Computed values

Formula & Symmetry & System & Functional & Remark & Result \\
\hline
bare Pt(111) & - & reaction Ru(tmm)(CO)3 → Ru(tmm)(CO)2* + CO* (Ru(tmm)(CO)3 = tricarbonyl(trimethylenemethane)ruthenium) at a full inhibitor layer of butanethiol (bound by BuSH → C4H9S* + ½ H2; 5.4 per nm²), 1.67 nm² cell & optB88-vdW//r²SCAN+rVV10 & not checked against measurements; from a constrained structure, not a true saddle & energy of the transition state with respect to the separated reactants 2.93 eV; ΔE‡ (from the adsorbed state) 3.48 eV; E$_{TS}$(inhibited) − E$_{TS}$(uninhibited), each at its best site 5.96 eV \\
an adlayer of atomic F on N/Ti-terminated TiN(100) & - & 1.07 nm² cell & rev-vdW-DF2 & - & eΦ at an adsorbate coverage of 0.9 per nm² 3.74 eV; average Bader charge per adsorbate at a coverage of 0.9 nm⁻² -0.68 e; eΦ at an adsorbate coverage of 3.7 per nm² 5.25 eV; average Bader charge per adsorbate at a coverage of 3.7 nm⁻² -0.64 e; eΦ at an adsorbate coverage of 5.6 per nm² 6.02 eV; average Bader charge per adsorbate at a coverage of 5.6 nm⁻² -0.61 e \\
La-substituted wurtzite AlN (8.33% cation-site substitution) & - & (0001) film, -2% biaxial strain, one Al$_{44}$La$_{4}$N$_{48}$ SQS, single-domain & DFT-PBEsol & the same calculation in r2SCAN+rVV10 missed its lab check & d$_{33}$,f along the film normal 3.56 pm/V \\
CO overlayer on Ru(0001) & - & supercell area of 1.02 nm² & r²SCAN+rVV10//rev-vdW-DF2 & the surface itself rearranges; at best metastable in rev-vdW-DF2; a forced packing, past saturation & average adsorption energy per adsorbate at a coverage of 19.6 nm⁻² (negative if bound) -0.54 eV \\
a rearranged form of amorphous HfO2 with F, after adsorbing 0.8 HF per nm² & - & 1.20 nm² cell & r²SCAN+rVV10 & from a provisional projection; one patch of a glass that a learned potential made & average ICOHP of intact back bonds to F and O before modification, for surface Hf that bonds to 1 added F -5.14 eV; average ICOHP of intact back bonds to F and O after modification, for surface Hf bonded to 1 added F -4.42 eV \\
reaction Ta(N(CH3)2)2(NH)* → Ta(HN(CH3)2)(N(CH3)2)N* on N-terminated ε-TaN(10-11) & - & - & rev-vdW-DF2 & - & d$_{TS}$(N-H), breaking bond 1.29 Å; nitrogen-hydrogen distance in the activated complex (bond being formed) 1.37 Å; transition-state imaginary-mode wavenumber with immobile slab atoms, sign dropped 1415 cm⁻¹; q$_{Bader}$(ads) at the TS -0.18 e; zero-point energy contribution to the forward activation barrier -0.11 eV \\
the gas-phase dissociative ionization e⁻ + ZnEtPh → ZnEt + Ph⁺ + 2 e⁻ & - & - & r²SCAN-D4//ωB97X-D3(BJ) & not checked against measurements & E$_{th}$ (thermochemical, 0 K) 11.46 eV \\
Zn adatom on a free-standing 1H-TaS$_{2}$ monolayer containing a single top-layer S vacancy & - & - & r²SCAN+rVV10 on rev-vdW-DF2 geometries & not checked against measurements; noisy, as this method makes the sheet falsely magnetic & permeation barrier through the sheet from the upper side, relative to the adsorption site where the atom lands 3.55 eV; permeation barrier through the sheet from the lower side, relative to the adsorption site where the atom lands 2.65 eV \\
orthorhombic Al$_{2}$Ti & Cmmm, orthorhombic & vacancy-mediated Ti self-diffusion jump, initial and final sites 3.99 Å apart, fractional Δr = (0, 0, 1), lattice parameter a smaller than b & LAK + a wind-force scattering model & the same calculation in r2SCAN missed its lab check; its sign is often wrong in transition metals & electron-wind coefficient K = Z*$_{wind}$ ρ for current along the jump (negative for a push along the electron flow) -77 μΩ cm \\
amorphous InGaZnO4 with 6.9 OH per nm² & - & Cl atom (in Cl4HOSi2; bonded to Si; one of 4 alike) of the adsorbed product of the step O-Si(SiCl3)Cl2* + H2O → O-Si(SiCl3)Cl(OH)* + HCl (earlier: Si2Cl6 binds at O-H and loses Cl as HCl; SiCl3 = trichlorosilyl), coverage 0.86 per nm² & r²SCAN+rVV10 & one small patch, and a learned potential made the glass; the surface is metastable, as it has a lower form; the product may have lower forms & Cl–Si bond length 2.04 Å; height h above the top non-H atom of the adsorbate-free slab 4.0 Å \\
beta-gallium(III) oxide & C2/m, monoclinic & $\mathrm{Mn_{Ga}}$ center, charge 0, spin 2, on the Ga site with 6 O at a mean 2.00 Å, about C1 symmetry, nucleus: Mn with 6 O at 1.92 to 2.21 Å, part of the defect and with the most spin & PBEsol on HSE06 geometries & - & net unpaired spin inside the atomic Voronoi polyhedron 3.615 electrons \\
Ag at the Σ13 symmetric tilt grain boundary of fcc Cu with boundary plane (431) and tilt axis [$\bar{1}$11] & - & substitutional at the most open Cu site, one solute per 0.98 nm² & DFT-r2SCAN & this method missed its lab check & impurity segregation energy with respect to the substitutional position in bulk Cu (negative = attractive) -0.64 eV \\
pristine GaAs(110) & - & surface As atom (bonded to 3 Ga, and to Si of the adsorbate; 0.2 Å below the adsorbate-free surface's top heavy atom) beside the adsorbed product of the step SiMe3(NMe2) → SiMe3* + NMe2*, adsorbed at a surface density of 0.74 × 10¹⁴ per cm² & HSE06 ΔSCF on r²SCAN+rVV10 geometries & its lab check passed, but had no case like this; the product may have lower forms & As 3d5/2 CLS relative to the substrate component 0.21 eV \\
amorphous Si2N2O with 1.7 NH2, 3.4 OH and 3.4 NH per nm² & - & etch step (*NH)2(*O)Si(OH) + HF(g) → (*NH)2(*O)SiF + H2O(g) (HF replacing OH, with a neighbouring group of the surface as the proton's relay), at the Si that starts bonded to O at 1.62, O at 1.66, N at 1.70 and N at 1.73 Å, whose 1.62 Å bond breaks, 1.18 nm² cell & r²SCAN+rVV10 & not checked against measurements; its edge-sharing tetrahedra may be unusually reactive; one patch of a glass that a learned potential made; one site of one small amorphous model; the surface is metastable, as it has a lower form & energy of reaction for infinitely separated reactants and products -0.28 eV \\
Si(100)-2×1 fully covered by H–Si–Si–OH dimers with the same orientation along the row & - & reaction Si-H* + MoO2Cl2 → Si-(MoO2Cl2·H)*, surface cell area 1.18 nm² & HSE06-D3(BJ)//r²SCAN+rVV10 & not checked against measurements & reaction energy from the separated reactants to the adsorbed products -0.99 eV \\
acid hydrolysis of the B-O bond in B(OH)$_{2}$-OSi(OH)$_{3}$ (a borosilicate glass cluster model) with H$_{3}$O⁺ in aqueous solution & - & no further explicit waters, etchant at 1 mol/L, associative path & DLPNO-CCSD(T)/CBS//B3LYP-D4 plus ωB97M-V/SMD solvation & this method missed its lab check; with so few waters the separated reactants lie too high, so the etchant seems too reactive & ΔG‡ at 25 °C (maximum rise in G from the reactants or any prior minimum) 80.1 kJ/mol; lg(k/s⁻¹) per bond from Eyring theory at 25 °C and c(etchant) = 1 mol/L -1.2 \\
amorphous Si$_{3}$N$_{4}$ with 4.3 NH$_{2}$ and 4.3 NH per 100 Å² of surface & - & reaction N-H* + SiPh(OMe)3 → N-SiPh(OMe)2* + MeOH (SiPh(OMe)3 = trimethoxy(phenyl)silane), lateral cell area 1.16 nm², under 10 Pa of gas & transition-state theory on rev-vdW-DF2//r²SCAN+rVV10 & this method missed its lab check on sticking probabilities; its edge-sharing tetrahedra may be unusually reactive; one patch of a glass that a learned potential made; the adsorbed and transition states count from slightly different forms of the surface; the slab has a lower form & Arrhenius E$_{a}$ of the reaction from the adsorbed state at 250 °C 1.17 eV; log10 of the surface reaction rate constant relative to the adsorbed state, k in s⁻¹, T = 250 °C -0.5 \\
BH/Mo(110) & - & - & rev-vdW-DF2 & this method missed its lab check & formation energy relative to BH$_{3}$(g) and H$_{2}$(g) -1.66 eV \\
subsurface interstitial N under the Ni/Si-terminated NiSi(111) surface & - & axes b < a < c, the most weakly bound atom of an adsorbed layer of 5.2 N atoms/nm² (4 per cell), with the others left on the surface, most stable site up to 2.15 Å deep & RPBE on rescaled rev-vdW-DF2 geometries & the same calculation in rev-vdW-DF2 missed its lab check on pure metals; the layer reconstructs the surface, and other reconstructions may be lower & relative energy vs. surface N 1.63 eV \\
Br-loss channel forming SiHCl$_{2}$⁻ in DEA to gaseous SiHCl$_{2}$Br & - & - & B2GP-PLYP-D3(BJ)//ωB97X-D3(BJ) & not checked against measurements & E$_{th}$ (thermochemical, 0 K) 1.67 eV \\
orthorhombic Al$_{3}$Ni & Pnma, orthorhombic & $\mathrm{Va_{Ni}}$ center & DFT-r2SCAN & this method missed its lab check on diffusion in compounds & E$_{m}$ along b 2.40 eV; Q$_{b}$ (formation plus migration), stoichiometric composition at 300 °C 3.53 eV \\
reaction Al(dmap)(CH3)* → Al(CH3)* + dmap* on Ni(111) & - & dmap: 1-dimethylamino-2-propoxide & r²SCAN+rVV10//rev-vdW-DF2 & the same calculation in rev-vdW-DF2 missed its lab check & forward activation barrier from the adsorbed reactant 0.58 eV \\
a regular Si-Ge bond near the interface of SiO2 on Ge(001) & - & 0.2 Å into the amorphous SiO2 from interface 2, total charge 0, reaction: Si-Ge + H2 → Si-H + H-Ge & HISS + transition-state theory with a kT/h prefactor & one path at one site in one model; the reactants have a lower arrangement; not checked against measurements & order of magnitude, log10(k/s⁻¹), of the forward rate with zero-point vibrational energy correction at 125 °C -16.7; order of magnitude, log10(k/s⁻¹), of the forward rate with zero-point vibrational energy correction at 400 °C -4.4 \\
amorphous InZnO_x (In/Zn = 1/2) & - & O atom (bonded to 3 In and 1 Zn at 2.03 to 2.34 Å), defect-free, melt-quenched sample 1 & LAK on r²SCAN geometries & such values missed their lab check; a learned potential made the glass & NQCC C_Q for ¹⁷O 2.28 MHz \\